First-principles data

| crystal | functional | remark | reaction threshold energy from thermochemistry at 0 K [eV] |
|---|---|---|---|
| gas-phase dissociative electron attachment e⁻ + Pt(MeCp)Me → Pt(MeCp) + CH3⁻ | B2GP-PLYP-D3(BJ)//ωB97X-D3(BJ) | not checked against measurements; a ground state's spin is unsure | 2.97 |